DFT results

The etch step (*Si)2Si(OH)2 + H2O(g) → (*Si)Si(OH)3 + *SiH (H2O breaking the Si-Si back bond; once the site has reacted with 1 H2O) on Si0.5Ge0.5(100)-(2×1), with one H on each dimer atom (at the Si that starts bonded to O at 1.64, O at 1.65, Si at 2.36 and Si at 2.36 Å, whose 2.36 Å bond breaks, 1.22 nm² cell) was studied in transition-state theory on rev-vdW-DF2//r2SCAN+rVV10 (remark: r2SCAN+rVV10 missed its lab check on barriers; one random arrangement of the alloy), where its log10 of the rate of crossing the barrier in s⁻¹ (from the gas at 1 Torr, per free site, 25 °C) equals -12.7, its log10 of the rate of crossing the barrier in s⁻¹ (from the gas at 1 Torr, per free site, 250 °C) equals -6.6, its log10 of the rate of crossing the barrier in s⁻¹ (from the gas at 1 Torr, per free site, 600 °C) equals -3.3, its log10 of the rate constant of crossing the barrier in s⁻¹ (from the adsorbed state, 25 °C) equals -9.7, its log10 of the rate constant of crossing the barrier in s⁻¹ (from the adsorbed state, 250 °C) equals -0.6 and its log10 of the rate constant of crossing the barrier in s⁻¹ (from the adsorbed state, 600 °C) equals 4.2.
The etch step Cl2(g) → Cl (on 1 Al) + Cl (on 1 O) (Cl2 breaking its Cl-Cl bond) on clean α-Al2O3(0001) surface (surface unit cell of 1.37 nm²) was studied in transition-state theory on RPBE//r2SCAN+rVV10 (remark: not checked against measurements), where its log10 of the rate of crossing the barrier in s⁻¹ (from the gas at 1 Torr, per free site, 25 °C) equals -4.9, its log10 of the rate of crossing the barrier in s⁻¹ (from the gas at 1 Torr, per free site, 250 °C) equals -1.9, its log10 of the rate of crossing the barrier in s⁻¹ (from the gas at 1 Torr, per free site, 600 °C) equals -0.1, its log10 of the rate constant of crossing the barrier in s⁻¹ (from the adsorbed state, 25 °C) equals 2.2 and its log10 of the rate constant of crossing the barrier in s⁻¹ (from the adsorbed state, 250 °C) equals 6.6.
The reaction PH3(g) → PH2* + H* (dissociative adsorption) at the two atoms of one dimer (bare Si and bare Si) on clean Si(001)-2×1 with a single Ga atom at the nearest non-bonded equivalent surface site (surface cell area 2.36 nm²) was studied in transition-state theory on HSE06-D3(BJ)//r2SCAN+rVV10 (remark: r2SCAN+rVV10 missed its lab check on barriers), where its log10 of the rate of crossing the barrier in s⁻¹ (from the gas at 1 Torr, per free site, 1000 °C) equals 4.5.
Within transition-state theory on HSE06-D3(BJ)//r2SCAN+rVV10, the reaction GaCl(g) + H* → GaHCl* (insertion in a surface bond) at a surface Ga atom on GaN(0001) surface with hydrogen adatoms (θ_H = 0.75 ML, cell area 1.05 nm²) (remark: not checked against measurements) is found to have a log10 of the rate of crossing the barrier in s⁻¹ (from the gas at 1 Torr, per free site, 700 °C) of 1.7, a log10 of the rate of crossing the barrier in s⁻¹ (from the gas at 1 Torr, per free site, 900 °C) of 1.8, a log10 of the rate of crossing the barrier in s⁻¹ (from the gas at 1 Torr, per free site, 1100 °C) of 1.9, a log10 of the rate constant of crossing the barrier in s⁻¹ (from the adsorbed state, 700 °C) of 2.7, a log10 of the rate constant of crossing the barrier in s⁻¹ (from the adsorbed state, 900 °C) of 4.5 and a log10 of the rate constant of crossing the barrier in s⁻¹ (from the adsorbed state, 1100 °C) of 5.8.
The etch step Cl2(g) → Cl (on its neighbour Si) + Cl (on the site's own Si), with the surface's Si-Si (the named bond) parted (the first reaction of Cl2 near the Si-Si dimer bond of (*Si)2(*SiH)SiH) on Si(100)-(2×1) slab fully H-capped at the dimers, one H per dimer atom (surface unit cell of 1.18 nm²) was studied in transition-state theory on HSE06-D3(BJ)//r2SCAN+rVV10 with a CCSD(T) cluster correction (remark: r2SCAN+rVV10 missed its lab check on barriers; another bond may react more easily), where its log10 of the rate of crossing the barrier in s⁻¹ (from the gas at 1 Torr, per free site, 25 °C) equals -6.9, its log10 of the rate of crossing the barrier in s⁻¹ (from the gas at 1 Torr, per free site, 250 °C) equals -2.7, its log10 of the rate of crossing the barrier in s⁻¹ (from the gas at 1 Torr, per free site, 600 °C) equals -0.3, its log10 of the rate constant of crossing the barrier in s⁻¹ (from the adsorbed state, 25 °C) equals -0.4 and its log10 of the rate constant of crossing the barrier in s⁻¹ (from the adsorbed state, 250 °C) equals 5.0.
Within transition-state theory on rev-vdW-DF2//r2SCAN+rVV10, the etch step (*O)3Si(OH) + HF(g) → (*O)2SiF(OH) + *OH (HF breaking the Si-O back bond) on a-SiO2 (1.4 free OH nm⁻²) (scission of the 1.64 Å bond at the Si with starting Si-O bonds of 1.62, 1.64, 1.64 and 1.66 Å, in-plane cell area 1.45 nm²) (remark: r2SCAN+rVV10 missed its lab check on barriers; one patch of a glass that a learned potential made; one site of one small amorphous model; the surface is metastable, as it has a lower form) is found to have a log10 of the rate of crossing the barrier in s⁻¹ (from the gas at 1 Torr, per free site, 25 °C) of -6.0, a log10 of the rate of crossing the barrier in s⁻¹ (from the gas at 1 Torr, per free site, 250 °C) of -2.6 and a log10 of the rate of crossing the barrier in s⁻¹ (from the gas at 1 Torr, per free site, 600 °C) of -0.8.
The etch step (*N)SiF3 + HF(g) → *NH + SiF4(g) (HF breaking the last Si-N back bond; once the site has reacted with 2 HF) on β-Si3N4(0001) with 6.0 OH and 6.0 NH per nm² (1.50 nm² cell) was studied in transition-state theory on HSE06-D3(BJ)//r2SCAN+rVV10 with a ωB97M-V cluster correction (remark: r2SCAN+rVV10 missed its lab check on barriers; a higher saddle may lie on the way; the reference surface relaxed to a lower form; the surface is metastable, as it has a lower form), where its log10 of the rate of crossing the barrier in s⁻¹ (from the gas at 1 Torr, per free site, 25 °C) equals -6.6, its log10 of the rate of crossing the barrier in s⁻¹ (from the gas at 1 Torr, per free site, 250 °C) equals -3.0, its log10 of the rate of crossing the barrier in s⁻¹ (from the gas at 1 Torr, per free site, 600 °C) equals -1.1, its log10 of the rate constant of crossing the barrier in s⁻¹ (from the adsorbed state, 25 °C) equals -6.2, its log10 of the rate constant of crossing the barrier in s⁻¹ (from the adsorbed state, 250 °C) equals 1.5 and its log10 of the rate constant of crossing the barrier in s⁻¹ (from the adsorbed state, 600 °C) equals 5.6.
Within transition-state theory on rev-vdW-DF2//r2SCAN+rVV10, the etch step HBr(g) → Br (on 1 In) + H (on 1 As) (HBr splitting its H-Br bond, starting over In and As) on adsorbate-free InAs(110) (surface unit cell of 1.57 nm²) (remark: not checked against measurements) is found to have a log10 of the rate of crossing the barrier in s⁻¹ (from the gas at 1 Torr, per free site, 250 °C) of 3.9, a log10 of the rate of crossing the barrier in s⁻¹ (from the gas at 1 Torr, per free site, 600 °C) of 3.5, a log10 of the rate constant of crossing the barrier in s⁻¹ (from the adsorbed state, 25 °C) of 9.6, a log10 of the rate constant of crossing the barrier in s⁻¹ (from the adsorbed state, 250 °C) of 10.5 and a log10 of the rate constant of crossing the barrier in s⁻¹ (from the adsorbed state, 600 °C) of 10.9.
Within transition-state theory on RPBE//r2SCAN+rVV10, the etch step CCl4(g) → CCl3 (near the surface, with no covalent bond to it) + Cl (on 1 Al) (CCl4 breaking its C-Cl bond) on adsorbate-free Al(111) (surface unit cell of 1.10 nm²) (remark: not checked against measurements; the path was followed in a higher electronic state) is found to have a log10 of the rate of crossing the barrier in s⁻¹ (from the gas at 1 Torr, per free site, 600 °C) of 0.5.
Within transition-state theory on rev-vdW-DF2//r2SCAN+rVV10, the reaction GeH4(g) → GeH3* + H* (dissociative adsorption; GeH3 goes to the Al rest atom and H to the Al adatom) at an adatom and the nearest rest atom (bare Al and bare Al) on bare AlN(0001)-2×2 surface with Al adatoms (surface cell area 1.00 nm²) (remark: r2SCAN+rVV10 missed its lab check on barriers; one fragment hasn't reached its own site) is found to have a log10 of the rate of crossing the barrier in s⁻¹ (from the gas at 1 Torr, per free site, 1100 °C) of 3.9, a log10 of the rate of crossing the barrier in s⁻¹ (from the gas at 1 Torr, per free site, 1350 °C) of 3.8, a log10 of the rate of crossing the barrier in s⁻¹ (from the gas at 1 Torr, per free site, 1600 °C) of 3.8, a log10 of the rate constant of crossing the barrier in s⁻¹ (from the adsorbed state, 1100 °C) of 11.6 and a log10 of the rate constant of crossing the barrier in s⁻¹ (from the adsorbed state, 1350 °C) of 11.7.
The reaction SiH3CH3(g) → SiH2CH3* + H* (dissociative adsorption; SiH2CH3 goes to the As atom and H to the Si atom) at the two atoms of one dimer (bare Si and bare As) on 2×1-reconstructed clean Si(001) (surface cell area 2.36 nm²) was studied in transition-state theory on r2SCAN+rVV10 (remark: this method missed its lab check on barriers), where its log10 of the rate of crossing the barrier in s⁻¹ (from the gas at 1 Torr, per free site, 400 °C) equals 0.2, its log10 of the rate of crossing the barrier in s⁻¹ (from the gas at 1 Torr, per free site, 600 °C) equals 0.6, its log10 of the rate of crossing the barrier in s⁻¹ (from the gas at 1 Torr, per free site, 800 °C) equals 0.9, its log10 of the rate of crossing the barrier in s⁻¹ (from the gas at 1 Torr, per free site, 1000 °C) equals 1.1, its log10 of the rate constant of crossing the barrier in s⁻¹ (from the adsorbed state, 400 °C) equals 7.2 and its log10 of the rate constant of crossing the barrier in s⁻¹ (from the adsorbed state, 600 °C) equals 8.3.
The etch step (*Ge)(*GeH)2GeH + H2(g) → (*Ge)(*GeH)GeH2 + *GeH2 (H2 breaking the Ge-Ge chain bond) on hydrogen-terminated germanium (110) with one Ge-H bond per top-layer atom (1.36 nm² supercell) was studied in transition-state theory on HSE06-D3(BJ)//r2SCAN+rVV10 with a CCSD(T) cluster correction (remark: r2SCAN+rVV10 missed its lab check on barriers), where its log10 of the rate of crossing the barrier in s⁻¹ (from the gas at 1 Torr, per free site, 25 °C) equals -47.8, its log10 of the rate of crossing the barrier in s⁻¹ (from the gas at 1 Torr, per free site, 250 °C) equals -25.1 and its log10 of the rate of crossing the barrier in s⁻¹ (from the gas at 1 Torr, per free site, 600 °C) equals -13.0.
Within transition-state theory on HSE06-D3(BJ)//r2SCAN+rVV10, the etch step CF4(g) → CF3 (on 1 O) + F (on 1 Zr) (CF4 breaking its C-F bond) on adsorbate-free m-ZrO2(-111) (surface unit cell of 1.33 nm²) (remark: not checked against measurements) is found to have a log10 of the rate of crossing the barrier in s⁻¹ (from the gas at 1 Torr, per free site, 25 °C) of -32.8, a log10 of the rate of crossing the barrier in s⁻¹ (from the gas at 1 Torr, per free site, 250 °C) of -17.8, a log10 of the rate of crossing the barrier in s⁻¹ (from the gas at 1 Torr, per free site, 600 °C) of -9.5, a log10 of the rate constant of crossing the barrier in s⁻¹ (from the adsorbed state, 25 °C) of -26.6, a log10 of the rate constant of crossing the barrier in s⁻¹ (from the adsorbed state, 250 °C) of -10.0 and a log10 of the rate constant of crossing the barrier in s⁻¹ (from the adsorbed state, 600 °C) of -1.1.
Within transition-state theory on RPBE//r2SCAN+rVV10, the reaction O-GaEt2* + H2O → O-GaEt(OH)* + C2H6 (co-reactant's ligand exchange; following O-H* + GaEt3 → O-GaEt2* + C2H6; the grafted Ga is bonded to two O of the surface) on a-InGaZnO4 with 6.9 OH/nm² (surface cell area 1.16 nm²) (remark: r2SCAN+rVV10 missed its lab check on barriers; a lower path may exist; one patch of a glass that a learned potential made) is found to have a log10 of the rate of crossing the barrier in s⁻¹ (from the gas at 1 Torr, per free site, 100 °C) of -11.2, a log10 of the rate of crossing the barrier in s⁻¹ (from the gas at 1 Torr, per free site, 200 °C) of -8.5, a log10 of the rate of crossing the barrier in s⁻¹ (from the gas at 1 Torr, per free site, 300 °C) of -6.8 and a log10 of the rate of crossing the barrier in s⁻¹ (from the gas at 1 Torr, per free site, 400 °C) of -5.5.
The reaction SiH3CH3(g) → SiH2CH3* + H* (dissociative adsorption) at two neighbouring atoms of a step's edge (bare Si and bare Si) on otherwise H-covered 4H-SiC(000-1) with bilayer steps (2.62 nm² cell) was studied in transition-state theory on ωB97M-V//r2SCAN+rVV10 (remark: r2SCAN+rVV10 missed its lab check on barriers; a barrierless path may exist; a spin crossing wasn't calculated; a structure isn't fully relaxed; its electronic state is in doubt), where its log10 of the rate of crossing the barrier in s⁻¹ (from the gas at 1 Torr, per free site, 1100 °C) equals 3.0, its log10 of the rate of crossing the barrier in s⁻¹ (from the gas at 1 Torr, per free site, 1350 °C) equals 3.0 and its log10 of the rate of crossing the barrier in s⁻¹ (from the gas at 1 Torr, per free site, 1600 °C) equals 3.1.
Within transition-state theory on HSE06-D3(BJ)//r2SCAN+rVV10, the etch step CH3F(g) → CH3 (on 1 O) + F (on 1 Ti) (CH3F breaking its C-F bond) on bare anatase TiO2(101) (1.16 nm² cell) (remark: not checked against measurements) is found to have a log10 of the rate of crossing the barrier in s⁻¹ (from the gas at 1 Torr, per free site, 25 °C) of -19.3, a log10 of the rate of crossing the barrier in s⁻¹ (from the gas at 1 Torr, per free site, 250 °C) of -10.4, a log10 of the rate of crossing the barrier in s⁻¹ (from the gas at 1 Torr, per free site, 600 °C) of -5.4, a log10 of the rate constant of crossing the barrier in s⁻¹ (from the adsorbed state, 25 °C) of -17.7, a log10 of the rate constant of crossing the barrier in s⁻¹ (from the adsorbed state, 250 °C) of -5.0 and a log10 of the rate constant of crossing the barrier in s⁻¹ (from the adsorbed state, 600 °C) of 1.7.
The reaction Si3H8(g) + H* → SiH3* + Si2H6(g) (exchange with a surface group; the molecule's Si atom gives one of its own H atoms to the leaving group, and takes the surface's) at a surface Si atom on H-covered Si0.75Ge0.25(001)-2×1, strained to the lattice of Si (−1.0%) (2.36 nm² cell) was studied in transition-state theory on ωB97M-V//r2SCAN+rVV10 with a CCSD(T) cluster correction (remark: not checked against measurements; one random arrangement of the alloy), where its log10 of the rate of crossing the barrier in s⁻¹ (from the gas at 1 Torr, per free site, 400 °C) equals -10.1, its log10 of the rate of crossing the barrier in s⁻¹ (from the gas at 1 Torr, per free site, 600 °C) equals -7.4, its log10 of the rate of crossing the barrier in s⁻¹ (from the gas at 1 Torr, per free site, 800 °C) equals -5.6, its log10 of the rate of crossing the barrier in s⁻¹ (from the gas at 1 Torr, per free site, 1000 °C) equals -4.3, its log10 of the rate constant of crossing the barrier in s⁻¹ (from the adsorbed state, 400 °C) equals -2.3 and its log10 of the rate constant of crossing the barrier in s⁻¹ (from the adsorbed state, 600 °C) equals 1.3.